First-principles data

- clean (0001) surface of ruthenium, surface Ru atom (bonded to 9 Ru, and to 2 C and Ni of the adsorbate; 0.1 Å above the adsorbate-free surface's top heavy atom) beside intact adsorbed NiCp2, surface coverage 0.99 nm⁻²: PBEsol ΔSCF on r²SCAN+rVV10 geometries (remark: its lab check passed, but had no case like this; partly dissociated, with a bond stretched by over 18%) BE(Ru 3d5/2) relative to the Fermi edge with single-line experimental calibration 279.81 eV, Ru 3d5/2 BE shift from the substrate signal -0.18 eV